Computed values

compound, space group, case, functional, remark, result
Ba₈In₅O₂₇Ta₅, P3̄m1, -, r2SCAN, -, computed minimum direct band gap 2.29 eV
Ag₆CsPd₉S₂, P3̄, -, r2SCAN, the magnetic order is undecided, magnetic moment 0.05 μB per atom
(101̄)-oriented F₄Ti surface, P1, -, r2SCAN+U+rVV10, -, surface energy per unit area 0.29 J/m²
Cl₅Cs₃CuLi, Pnma, -, r2SCAN+rVV10, -, modulus of rigidity (G) 6 GPa; Young's modulus E 16 GPa
LiMg₃Mn₃N₁₄Ti₇, P1, -, r2SCAN, -, magnetic moment 0.00 μB per atom
Ag₂GeLa₂O₁₀Ti₂, I4/mmm, -, r2SCAN, -, formation energy per atom -2.67 eV atom⁻¹
AlGa₄La₂LuO₁₂, Ibca, -, r2SCAN, -, formation energy per atom -2.89 eV atom⁻¹
LuY2Ni, Pnma, (010) surface, r2SCAN, "on (010), C next to Y, H to Lu and Y", "E_ads(dissociated CH₄, adjacent fragments, r2SCAN) -1.32 eV"